Simulation summary

With HSE06, we obtain for AlB2-type ScB₂ (space group P6/mmm, no. 191) a minimum optical phonon frequency ω_min at the Γ point (imaginary modes negative) of 425.1 cm-1.
With PBEsol, we obtain for Ag2ZnTiS3Te (space group Cm) (remark: doubtful: the gap is so narrow that the bands may be inverted) a me* of 1.26 m_e.
Calculations on Li₃Tl (space group Fm3̄m, no. 225) ((111) biaxial strain, ε = +0.5%) with PET-OMAD-S (machine-learned potential) yield a minimum optical phonon frequency ω_min at the Γ point (imaginary modes negative) of 181.2 cm-1.
With r²SCAN, we obtain for La₂Pd₂PBiO₂ (space group P4mm, no. 99) (under 10 GPa) an a-axis length of 4.176 Å, a cell parameter along the c axis of 8.188 Å, a D_calc of 8.867 g/cc, a nearest-neighbor distance averaged over all atoms of 2.397 Å, a minimum first-shell coordination distance d_min of La of 2.347 Å and a longest La–neighbour distance in the first coordination sphere of 2.391 Å.